Calculated properties

RaCu₄SnSe₄ (Amm2) (temperature: 300, doping: 20) was studied in scattering in proportion to the density of states in r²SCAN with spin-orbit coupling, where its Seebeck coefficient at 300 K and an electron concentration of 10²⁰ cm⁻³ with a scattering rate proportional to the density of states equals -59 uV/K and its Seebeck coefficient at 300 K and a hole concentration of 10²⁰ cm⁻³ (scattering rate proportional to the DOS) equals 115 uV/K.